Ba<sub>3</sub>TeO<sub>4</sub>Br<sub>2</sub> (Amm2) | an optimally tuned hybrid (PBE-based) | tuned amount of Fock exchange in the short range: 23.3 % | ⟨r²⟩ − ⟨r⟩² of the Wannier function used for tuning: 2.86 Å²
Mg<sub>2</sub>Ir<sub>5</sub>BeB<sub>2</sub> (P4/mbm) | DFT (r2SCAN) | width of the energy window where the principal components of Re ε differ in sign: 0.00 eV | chroma: 7 | CIELAB L*: 71 | a* (redness/greenness): 6 | b*: 3 | lowest of the three principal plasma energies: 3.86 eV
In<sub>2</sub>Sb (I4/mmm) | DFT (LDA) | computed VBM–CBM gap: 0.00 eV
Na<sub>2</sub>BeI<sub>4</sub> (P2<sub>1</sub>) | hybrid DFT (HSE06) | computed smallest valence-to-conduction band separation at the same k-point: 4.57 eV | computed band gap in the presence of spin-orbit coupling: 4.25 eV